formula  system  method  remark  C_Q (e²qQ/h) of ¹¹⁵In [MHz]  η (EFG)
amorphous InGaZnO$_4$  In atom (with a share of the trapped electrons; neighbours O at 2.17, 2.20, 2.22 and 2.25 Å; nearest metal In at 2.84 Å; 2.03 Å from the defect) at an O vacancy (charge 0; the missing O was bonded to 2 In, 1 Ga and 1 Zn; nearest metals In at 2.0 Å, In at 2.1 Å, Ga at 2.4 Å, Zn at 2.4 Å and In at 3.2 Å)  LAK on r2SCAN geometries  such values missed their lab check, which had only other elements; a learned potential made the glass; the sign means little, as η is near 1  -211  0.93